PBEsol predicts that CaTl2I4 (C2/m) has a calculated electronic band gap of 2.26 eV.

SevenNet-0 (machine-learned potential) gives Mn2FeAl3 (P4/mmm) a lowest optical-branch frequency at the BZ center (negative for an imaginary mode) of 127.5 cm^-1.

LDA gives the (001) facet of LaPb (I41/amd) (11.0 Å film) a DOS near E_F (about ±0.2 eV) of 0.917 states/eV per atom.

HSE06 predicts that the (11-20) facet of Ba2Ga3Si (P-6m2) (4.3 Å film) has a calculated electronic band gap of 0.00 eV.

HSE06 gives a neutral Ru vacancy defect in Zr2RuGe2 (P4/mbm) (30-atom cell) a DOS near E_F (about ±0.4 eV) of 0.266 states/eV per atom.

PBEsol predicts that TiIn3Al4N8 (P3m1) has a calculated electronic band gap of 0.00 eV.

HSE06 predicts that the neutral O self-interstitial in Ti5O (C2/c) (36-atom cell) has a DOS near E_F (about ±0.4 eV) of 0.458 states/eV per atom.

r2SCAN+SOC gives the (101) facet of MgHf2Ir3 (P4/mmm) (9.0 Å film) a work function of 3.70 eV.

r2SCAN-L gives a neutral Cr vacancy in 2H-CrS2 (P63/mmc) (24-atom cell) a total magnetization of the cell of 3.996 Bohr magnetons and a largest atomic spin magnetic moment of 1.730 Bohr magnetons.

r2SCAN gives a neutral Mg vacancy defect in Mg2Pt9Ga (P4/mmm) (24-atom cell) an average outward breathing displacement of the defect's nearest neighbours of -0.035 Å and a maximum host-atom displacement of 0.099 Å.

SevenNet-0 (machine-learned potential) predicts that MgYRh (Pnma) (remark: without LO-TO splitting) has a highest-frequency Γ mode without LO–TO splitting of 251 cm^-1.

LDA predicts that B substituting for C in Sc2ZrAlC (P4/mmm) (1 in 6) has a DOS near E_F (about ±0.4 eV) of 0.405 states/eV per atom.

r2SCAN predicts that the (11-20) surface of Al4N2PAs (P3m1) (5.3 Å film) has an ionisation energy of 5.45 eV.

PBEsol predicts that BaCaCdSb2 (Cmc21) has a G_Hill of 23.87 GPa, a polycrystalline Young's modulus (Hill) of 59.24 GPa, a VRH Poisson's ratio of 0.241, a polycrystalline longitudinal sound velocity of 3.552 km s⁻¹ and an aggregate shear-wave velocity V_S of 2.075 km s⁻¹.

HSE06 predicts that KNaMoO2F4 (P4/nmm) has an a of 6.017 Å, a lattice constant c of 8.337 Å, a ρ_calc of 2.928 g/cc, an average nearest-neighbor distance of 2.016 Å and a shortest interatomic distance d_min of 1.732 Å.

OFR2 predicts that In2MnZr2S6 (C2/m) (remark: not the ground state) has a largest atomic spin magnetic moment of 4.295 Bohr magnetons.